Simulation summary

r2SCAN+rVV10 predicts that a free-standing (111) film of 8 cation layers cut from polar orthorhombic (Pca21) ZrO2 (polar axis c, with 1 × (F⁻ added on the positive face and O replaced by F on the negative face) per 46 Å² cell) (remark: not checked against measurements) has a mean bond distance from F to its 2 nearest-neighbor cations at the surface the polarization points toward of 2.27 Å, a mean Bader charge qB of μ_2-F at the surface on the positive side of the polarization of -0.77 e, a mean bond distance from O to its 2 nearest-neighbor cations at the surface the polarization points toward of 2.01 Å, a mean Bader charge qB of μ_2-O at the surface on the positive side of the polarization of -1.25 e, a mean bond distance from O to its 3 nearest-neighbor cations at the surface the polarization points toward of 2.18 Å and a mean Bader charge qB of μ_3-O at the surface on the positive side of the polarization of -1.33 e. r2SCAN+rVV10 predicts that a free-standing (111) film of 8 cation layers cut from polar orthorhombic (Pca21) Hf0.5Zr0.5O2 (polar axis c, Hf and Zr in alternate planes, with 1 × (F⁻ added on the positive face and O replaced by F on the negative face) per 45 Å² cell) (remark: not checked against measurements) has an average bond length of 2-fold coordinated F at the negative polar surface of 2.17 Å, a mean net atomic charge from Bader analysis for fluorine bonded to 2 cations on the face at the negative end of the polarisation of -0.78 e, an average bond length of 2-fold coordinated O at the negative polar surface of 1.99 Å, a mean net atomic charge from Bader analysis for oxygen bonded to 2 cations on the face at the negative end of the polarisation of -1.26 e, an average bond length of 3-fold coordinated O at the negative polar surface of 2.15 Å and a mean net atomic charge from Bader analysis for oxygen bonded to 3 cations on the face at the negative end of the polarisation of -1.33 e.